{"formula": "orthorhombic SbNS2Cl6", "sg": "Immm", "xc": "HSE06", "computed bandgap [eV]": 2.59}
{"formula": "monoclinic Fe2PbI8", "sg": "C2/m", "xc": "HSE06", "computed bandgap [eV]": 2.02}